{"formula": "the gas-phase protolysis AlCl3 + PH3 → Al(PH2)Cl2 + HCl", "xc": "transition-state theory with Eckart tunneling on PBE0-D3(BJ)//ωB97X-D3(BJ)", "remark": "the same calculation in ωB97M-V missed its lab check on rates", "log10 of the bimolecular rate constant in cm³/(molecule·s) at 100 °C (high-pressure limit)": -22.9, "log10 of the bimolecular rate constant in cm³/(molecule·s) at 200 °C (high-pressure limit)": -20.8, "log10 of the bimolecular rate constant in cm³/(molecule·s) at 300 °C (high-pressure limit)": -19.3, "log10 of the bimolecular rate constant in cm³/(molecule·s) at 400 °C (high-pressure limit)": -18.3}
{"formula": "bare β-Mo2N(001)", "case": "ordered monolayer of the amine C18H39N (R-NH2 → RNH2*, R = octadecyl), 3.69 molecules per nm², 2 per cell", "xc": "BEEF-vdW on rev-vdW-DF2 geometries", "remark": "not checked against measurements; r2SCAN+rVV10's magnetism here may be an artefact; the uncoated surface has a lower, rebuilt form", "per-molecule reaction energy ΔE_r (from the uncoated surface and gaseous reactant, ΔE_r < 0 favorable) [eV]": -1.82}
{"formula": "otherwise pristine mixed-dimer GaP(001)(2×4)", "case": "reaction AsH3(g) + Cl* → AsH2* + HCl(g) (exchange with a surface group; the molecule's H atom bonds to the surface group's Cl atom, and the rest of the molecule stays on the surface) at a surface Ga atom, with H bonded to a neighboring P, cell area 2.36 nm²", "xc": "r2SCAN+rVV10", "remark": "not checked against measurements; includes a rearrangement of the surface; that state lies past the path's highest saddle", "reactant E_ad (negative for exothermic adsorption) [eV]": -0.94}
{"formula": "gaseous Y(NH2)(OEt)2", "case": "name: amidodiethoxoyttrium", "xc": "binary-encounter-Bethe (BEB) theory on Hartree-Fock orbitals with an ωB97M-V threshold", "remark": "not checked against measurements", "Maxwellian EII rate coefficient at kT_e = 2 eV [m³/s]": 4.9e-16, "Maxwellian EII rate coefficient at kT_e = 3 eV [m³/s]": 3.8e-15, "Maxwellian EII rate coefficient at kT_e = 5 eV [m³/s]": 2.5e-14, "Maxwellian EII rate coefficient at kT_e = 10 eV [m³/s]": 1.3e-13}
{"formula": "the reaction Ti(CH3)2(NH3)Cp2* → Ti(CH3)2Cp2* + NH3* on N/Ti-terminated TiN(100)", "xc": "r2SCAN+rVV10//rev-vdW-DF2", "remark": "the same calculation in rev-vdW-DF2 missed its lab check", "E_TS − E_IS, with the adsorbed reactant as initial state [eV]": 0.71}
{"formula": "amorphous In-Ga-Zn-O (In:Ga:Zn = 2:1:3)", "case": "O atom (bonded to 3 Zn; to 1 Ga and 3 Zn without the defect; 2.64 Å from the defect) at interstitial H (charge -1; as a hydroxyl; nearest metals Zn at 2.4 Å, Ga at 2.4 Å, In at 2.6 Å, In at 2.8 Å and Zn at 3.0 Å)", "xc": "LAK on r2SCAN geometries", "remark": "such values missed their lab check; a learned potential made the glass; metals trap two of the electrons, and in HSE06 such forms are almost never as stable as charge +1", "NQCC C_Q for ¹⁷O [MHz]": 5.51}
{"formula": "clean InAs(110)", "case": "reaction Si (adatom) + In (top layer) → Si (top layer) + In (adatom) (an adatom's exchange into the top layer), 1.57 nm² cell", "xc": "HSE06-D3(BJ)//r2SCAN+rVV10", "remark": "not checked against measurements", "E_a, largest rise from a local minimum to a saddle point [eV]": 0.49, "E_rev‡, largest minimum-to-saddle rise [eV]": 1.63}
{"formula": "NH2/NH-terminated a-Si3N4 (4.3 NH2 nm⁻², 4.3 NH nm⁻²)", "case": "etch step (*N)3Si(NH2) + HF(g) → (*N)2SiF(NH2) + *NH (HF breaking the Si-N back bond, with a neighbouring group of the surface as the proton's relay), scission of the 1.77 Å bond at the Si with starting Si-N bonds of 1.72, 1.75, 1.77 and 1.77 Å, in-plane cell area 1.16 nm²", "xc": "HSE06-D3(BJ)//r2SCAN+rVV10", "remark": "r2SCAN+rVV10 missed its lab check on barriers; a barrierless path may exist; a higher saddle may lie on the way; its edge-sharing tetrahedra may be unusually reactive; one patch of a glass that a learned potential made; one site of one small amorphous model; the saddle covers only a later part of the step; the surface is metastable, as it has a lower form", "intrinsic activation barrier (referenced to the adsorbed reactants) [eV]": 2.18, "saddle-point energy relative to the separated-reactant asymptote [eV]": 1.24}